DFT results

compound, case, functional, remark, ΔRA relative to the clean boundary [fΩ m²], area-specific resistance [fΩ m²], mean reflection coefficient for electrons [%], Landauer–Büttiker conductance per unit area [×10¹⁵ S/m²]
Cu solute at the Σ5 (310)[001] STGB in bcc Mo, "substituted for Mo, areal solute concentration 3.19 atoms/nm²", PBEsol + Landauer transport, the same calculation in r2SCAN missed its lab check on pure metals' clean boundaries; the solute changed the boundary's structure; may not be converged, 0.213, 0.851, 51.9, 0.6094
C at the asymmetric 35.4° grain boundary (1 -4 1)/(-11 -4 5) (Σ27) in fcc Cu, "lowest arrangement found, 2.46 solute atoms per nm²", PBEsol + Landauer transport, the same calculation in r2SCAN missed its lab check on pure metals' clean boundaries; the solute changed the boundary's structure, 0.18, 0.347, 28.2, 0.8134
F at the symmetric tilt GB in hcp Ru with boundary plane (10-12) and tilt axis [1-210], "substituted for Ru, areal solute concentration 1.46 atoms/nm²", r2SCAN + Landauer transport, this method missed its lab check on pure metals' clean boundaries; may not be converged, 0.063, 0.606, 51.4, 0.8475